| Formula | System | Functional | Remark | Result |
|---|---|---|---|---|
| isolated slab with 5 metal-atom layers built from bulk non-polar Pbcn ZrO<sub>2</sub> in the (111) orientation | indexed with a = 5.0 Å, b = 5.6 Å, c = 5.2 Å, coverage of 2 H<sub>2</sub>O per 48 Å² on each surface | r2SCAN on r2SCAN+rVV10 geometries | not checked against measurements; the Pbcn crystal isn't quite a minimum; it may have no barrier to the lower form; only metastable | E − E<sub>ref</sub> (ref.: bulk monoclinic P21/c with isolated H<sub>2</sub>O at 0 K) 194.9 meV per cation |
| a free-standing (001) film of 6 cation layers cut from antipolar orthorhombic (Pbca) HfO2 | indexed on a 10.0 × 5.2 × 5.0 Å cell, with 2 H2O taken up on each face per 52 Å² cell | LDA on r2SCAN+rVV10 geometries | not checked against measurements | E − E<sub>ref</sub> (ref.: bulk monoclinic P21/c with isolated H<sub>2</sub>O at 0 K) 242.4 meV per cation; energy of the uncleaved crystal above the bulk monoclinic phase (space group P21/c) 28.9 meV per cation |
| antipolar o-Hf<sub>0.5</sub>Zr<sub>0.5</sub>O<sub>2</sub> (100) film (Pbca, freestanding, 6 cation layers thick) | Miller indices referred to a 10.0 × 5.2 × 5.1 Å cell, alternating Hf and Zr planes, 2 H<sub>2</sub>O adsorbed per 27 Å² cell on each surface | one-shot HSE06 on r2SCAN+rVV10 orbitals and geometries | not checked against measurements | E − E<sub>ref</sub> (ref.: bulk monoclinic P21/c with isolated H<sub>2</sub>O at 0 K) 45.5 meV per cation; energy of the uncleaved crystal above the bulk monoclinic phase (space group P21/c) 54.8 meV per cation |